DFT results

C14H12O8SZn in P2/c / r²SCAN+rVV10 / ⟨V_Bader⟩(Zn): 10.4 Å3 / ⟨V_Bader⟩(H): 4.5 Å3 / ⟨V_Bader⟩(C): 10.2 Å3 / ⟨V_Bader⟩(O): 16.3 Å3 / ⟨V_Bader⟩(S): 6.9 Å3
Cs2SF6 in P-3m1 / r2SCAN / ⟨V_Bader⟩(Cs): 33.4 Å3 / ⟨V_Bader⟩(S): 8.0 Å3 / ⟨V_Bader⟩(F): 15.2 Å3
AcCl4Li in I4_1/a / r²SCAN+rVV10 / ⟨V_Bader⟩(Li): 3.7 Å3 / ⟨V_Bader⟩(Ac): 23.2 Å3 / ⟨V_Bader⟩(Cl): 32.0 Å3
ordered Ca2Mg0.5Zn0.5In in R-3m / r2SCAN / ⟨V_Bader⟩(Ca): 16.0 Å3 / ⟨V_Bader⟩(Mg): 25.2 Å3 / ⟨V_Bader⟩(Zn): 34.3 Å3 / ⟨V_Bader⟩(In): 49.1 Å3
Cr9FeB6 in I4/m / r2SCAN / ⟨V_Bader⟩(Cr): 9.2 Å3 / ⟨V_Bader⟩(Fe): 9.2 Å3 / ⟨V_Bader⟩(B): 8.9 Å3
F12PdSb2 in P-1 / r²SCAN+rVV10 / ⟨V_Bader⟩(Pd): 15.5 Å3 / ⟨V_Bader⟩(Sb): 8.4 Å3 / ⟨V_Bader⟩(F): 14.4 Å3
FeInF5 in Immm / r²SCAN+U / ⟨V_Bader⟩(Fe): 11.8 Å3 / ⟨V_Bader⟩(In): 10.8 Å3 / ⟨V_Bader⟩(F): 16.4 Å3
NiPdRuTa in Pmmm / r2SCAN / ⟨V_Bader⟩(Ta): 12.6 Å3 / ⟨V_Bader⟩(Ni): 11.7 Å3 / ⟨V_Bader⟩(Ru): 15.8 Å3 / ⟨V_Bader⟩(Pd): 15.6 Å3